| Crystal | Space group | System | Method | Remark | Result |
|---|---|---|---|---|---|
| cesium lanthanum cadmium nitride (CsLaCdN2) | Cmc21 | (100) facet, film 3.7 angstroms in thickness | PBE | doubtful | calculated smallest direct gap 1.241 eV |
| tin platinum selenide (SnPtSe4) | P-3m1 | phosphorus replacing selenium (P_Se) (next to 3 Pt), P doping level: 6.25% | optB88-vdW | - | density of states within about 0.4 eV of the Fermi level 0.259 states/eV per atom |